Computed values

Compound & Space group & Method & Magnitude of the Ni quadrupole coupling constant [MHz] & Maximum nickel nuclear quadrupole resonance (NQR) frequency [MHz] & V_zz(O) [×10²¹ V/m²] & (V_xx − V_yy)/V_zz at the O site & Magnitude of the O quadrupole coupling constant [MHz] & Maximum oxygen nuclear quadrupole resonance (NQR) frequency [MHz] \\
\hline
2H-BaNiO3 & P63/mmc & r²SCAN+U & 5.84 & 2.92 & -13.4 & 0.06 & 8.30 & 2.49 \\